According to PBEsol, hexagonal ZnKP in P-6m2 (cell parameters taken from RbZnP) has a Voigt–Reuss–Hill shear modulus of 22.05 GPa, a Young's modulus (Voigt–Reuss–Hill average) of 53.68 GPa, an elastic constant C11 of 109.6 GPa, an elastic constant C12 of 31.62 GPa and an elastic constant C13 of 0.56 GPa. At the HSE06 level, Sc4Ag2LiAl in R-3m (remark: doubtful: differences from other cells or methods may come from unequal k-meshes, smearings or other settings) shows a Voigt–Reuss–Hill shear modulus of 38.69 GPa, a Young's modulus (Voigt–Reuss–Hill average) of 98.11 GPa, an elastic constant C11 of 136.7 GPa, an elastic constant C12 of 45.34 GPa, an elastic constant C13 of 31.64 GPa and an elastic constant C33 of 144.1 GPa. At the r2SCAN level, monoclinic Au3Ag2MgCa in C2 shows a Voigt–Reuss–Hill shear modulus of 25.24 GPa, a Young's modulus (Voigt–Reuss–Hill average) of 69.16 GPa, a νH of 0.370, an isotropic aggregate VP of 3.400 km s⁻¹, a vt (polycrystal) of 1.544 km s⁻¹ and an elastic-constant Debye temperature TD of 192.5 K. At the PET-OMat-S+D3(BJ) (machine-learned potential) level, cubic AlIrNbLi in F-43m shows a Voigt–Reuss–Hill shear modulus of 102.6 GPa, a Young's modulus (Voigt–Reuss–Hill average) of 259.3 GPa, an elastic constant C11 of 272.2 GPa, an elastic constant C12 of 138.4 GPa, an elastic constant C44 of 136.7 GPa and a νH of 0.264. At the SevenNet-0 (machine-learned potential) level, tetragonal Au5Ni4 in I4/mmm (remark: doubtful: it relaxed to a cell whose proportions differ from the given one's by over 8%) shows a Voigt–Reuss–Hill shear modulus of 22.78 GPa, a Young's modulus (Voigt–Reuss–Hill average) of 65.11 GPa, an elastic constant C11 of 183.9 GPa, an elastic constant C12 of 149.6 GPa, an elastic constant C13 of 142.9 GPa and an elastic constant C33 of 156.1 GPa. According to PET-OMat-S (machine-learned potential), V8Co in I4/mmm has a Voigt–Reuss–Hill shear modulus of 41.89 GPa, a Young's modulus (Voigt–Reuss–Hill average) of 116.8 GPa, an elastic constant C11 of 288.2 GPa, an elastic constant C12 of 126.6 GPa, an elastic constant C13 of 139.8 GPa and an elastic constant C33 of 275.2 GPa. According to SevenNet-l3i5 (machine-learned potential), orthorhombic Pt6Co5Mo in Immm has a Voigt–Reuss–Hill shear modulus of 80.99 GPa, a Young's modulus (Voigt–Reuss–Hill average) of 215.7 GPa, a νH of 0.332, an isotropic aggregate VP of 4.534 km s⁻¹, a vt (polycrystal) of 2.276 km s⁻¹ and an elastic-constant Debye temperature TD of 316.7 K. According to MACE-MPA-0 (machine-learned potential), Ta2Co2SiGe in Pm has a Voigt–Reuss–Hill shear modulus of 44.93 GPa, a Young's modulus (Voigt–Reuss–Hill average) of 121.0 GPa, a νH of 0.346, an isotropic aggregate VP of 4.152 km s⁻¹, a vt (polycrystal) of 2.015 km s⁻¹ and an elastic-constant Debye temperature TD of 276.3 K.